Calculated properties

At the hybrid DFT (HSE06) level, the (100) facet of Bi2Se2Te (Immm) (10.6 Å film) shows a surface energy per unit area of 0.38 J/m2.